Simulation summary

crystal	space group	case	method	result
Cs2CO3	P21/c	P substituting for O (site 1 of 3), 1 in 12	DD-r2SCANH	calculated occupied-unoccupied gap 4.113 eV; total magnetic moment per cell 1 μ_B; largest local magnetic moment (spin contribution) 0.377 μ_B
Cu4MnSc5	P4/mmm	-	GGA-PBEsol	volume per atom 16.3 A^3/atom